ordered Hf0.5Zr0.5O2 (Pc, #7), N_i, polar orthorhombic phase, Hf and Zr in alternate (001) planes, charge +2, spin 1/2, about C1 symmetry, nucleus: Hf with 7 O at 1.97 to 2.27 Å and 1 N at 2.37 Å, 2.37 Å from the atom with the most spin
functional: r2SCAN on HSE06 geometries
remark: the isotropic part lacks core polarization
isotropic component of the ¹⁷⁷Hf hyperfine tensor: -8.18 MHz
axial hyperfine constant b of hafnium-177 with A∥ = a + 2b: 2.22 MHz

monoclinic hafnium oxide, Sn_Hf, charge +1, spin 1/2, about C1 symmetry, nucleus: Hf with 7 O at 2.03 to 2.21 Å, 2.17 Å from the atom with the most spin
functional: DD-PBE0 on HSE06 geometries
remark: the isotropic part lacks core polarization
isotropic component of the ¹⁷⁷Hf hyperfine tensor: -16.0 MHz
axial hyperfine constant b of hafnium-177 with A∥ = a + 2b: -0.66 MHz

hafnium silicate (I41/amd, #141), P_Si, charge 0, spin 1/2, about C2 symmetry, nucleus: Hf with 8 O at 2.11 to 2.28 Å, 3.72 Å from the atom with the most spin, mean of 2 alike
functional: HSE06
remark: this charge is never the stable one; the isotropic part lacks core polarization
isotropic component of the ¹⁷⁷Hf hyperfine tensor: 5.17 MHz
axial hyperfine constant b of hafnium-177 with A∥ = a + 2b: 0.33 MHz